{"compound": "α-quartz silica", "space_group": "P3221, trigonal", "system": "S atom occupying an O lattice site (SO), charge +1, spin 1/2, about C1 symmetry, nucleus: Si with 3 O at 1.58 to 1.59 Å and 1 S at 2.17 Å, 2.17 Å from the atom with the most spin, mean of 2 alike", "method": "DD-PBE0 on HSE06 geometries", "remark": "the isotropic part lacks core polarization", "isotropic part of the ²⁹Si hyperfine tensor [MHz]": 21.2, "²⁹Si dipolar hyperfine coupling T (A∥ = a_iso + 2T) [MHz]": 0.56}
{"compound": "β-Si3N4", "space_group": "P63/m", "system": "N on Si's site, charge +2, spin 1/2, about Cs symmetry, nucleus: Si with 4 N at 1.72 to 1.73 Å, 1.72 Å from the atom with the most spin, the higher in isotropic coupling's size of 2 such", "method": "hybrid DFT (HSE06)", "remark": "the isotropic part lacks core polarization", "isotropic part of the ²⁹Si hyperfine tensor [MHz]": 32.3, "²⁹Si dipolar hyperfine coupling T (A∥ = a_iso + 2T) [MHz]": 0.53}
{"compound": "diamond cubic Si", "space_group": "Fd-3m", "system": "interstitial Ru, charge -1, spin 1/2, about D2d symmetry, nucleus: Si with 4 Si at 2.31 to 2.38 Å and 1 Ru at 2.44 Å, 2.44 Å from the atom with the most spin, mean of 4 alike", "method": "DD-PBE0 on HSE06 geometries", "remark": "the isotropic part lacks core polarization", "isotropic part of the ²⁹Si hyperfine tensor [MHz]": -6.40, "²⁹Si dipolar hyperfine coupling T (A∥ = a_iso + 2T) [MHz]": -8.47}
{"compound": "4H-silicon carbide", "system": "H–Cl complex (H_i–Cl_C), 4H polytype, charge -1, spin 1/2, on the hexagonal site of C, about C1 symmetry, nucleus: Si with 4 C at 1.88 to 1.89 Å, 2.65 Å from the atom with the most spin", "method": "hybrid DFT (HSE06)", "remark": "the isotropic part lacks core polarization", "isotropic part of the ²⁹Si hyperfine tensor [MHz]": -31.6, "²⁹Si dipolar hyperfine coupling T (A∥ = a_iso + 2T) [MHz]": -1.18}